First-principles data

diffusion Monte Carlo on cohesion (with LDA's fixed nodes) gives BaSr₅O₆ (C2/m, No. 12) an E_coh (DMC) of 5.20 eV/atom.

diffusion Monte Carlo on cohesion (with LDA's fixed nodes) gives Cs₂As₃ (Fmmm, No. 69) an E_coh (DMC) of 2.52 eV/atom.

diffusion Monte Carlo on cohesion (with LDA's fixed nodes) gives CaMg2N2 (P-3m1) an E_coh (DMC) of 3.88 eV/atom.

diffusion Monte Carlo on cohesion (with LDA's fixed nodes) predicts that strontia (P6₃/mmc, No. 194) has an E_coh (DMC) of 5.09 eV/atom. Experiment gives SrO (Fm-3m) a cohesive energy of 240 kcal/mol.